Computed values

We ran DFT-LDA on ZrAl2Ga in I4/mmm, tetragonal and found that its average volume per atom is 16.8 Å³ per atom.

We ran DFT (r2SCAN) on Mg3Cd2 in C2/m and found that its DOS near EF (about ±0.4 eV) is 0.303 states/eV per atom and its highest Gamma-point phonon wavenumber of the calculated cell is 283.7 cm^-1.

When hafnium monosilicide (HfSi) in Cmcm, orthorhombic is calculated with rMS-RPBEl, the E_form is -0.79 eV atom⁻¹. Experiment gives HfSi (Pnma) a formation enthalpy of -142.26 kJ/mol.

We ran r2SCAN+D4+SOC on ordered LiGa0.5Al0.5Se2 in I-42m, tetragonal and found that its calculated bandgap energy is 2.18 eV.

When SrRhGe3 in I4mm is calculated with hybrid DFT (HSE06), the calculated bandgap energy is 0.00 eV.

We ran DFT-LDA on CsRbTeF6 in P3, trigonal (remark: doubtful: it includes the strain energy of another functional's geometry) and found that its E_form is -2.59 eV atom⁻¹.

We ran optPBE-vdW on ZnInAl in P4/nmm, tetragonal (remark: doubtful) and found that its DOS near EF (about ±0.4 eV) is 0.349 states/eV per atom.

When CsPbCO3F in P-6m2, hexagonal ((0001) in-plane biaxial strain of +1.5%) is calculated with hybrid DFT (HSE06), the strain component in the direction normal to (0001) is -1.039 %.